- AlInMgO4 (R3m), [0001] axis strained by +3%, remaining dimensions unchanged: DFT-HSE06 calculated minimum vertical band gap 4.308 eV
- BeSeTe2Zn2 (P63mc), with the lattice vectors of BeZn2STe2: PBE0 calculated minimum vertical band gap 2.563 eV
- Cl6InLi2Na (R3): GW (G0W0 from LDA) calculated minimum vertical band gap 6.185 eV
- FrSe2Y (R-3m), +1.6% strain applied along the [11-20] axis: LDA+SOC calculated minimum vertical band gap 1.750 eV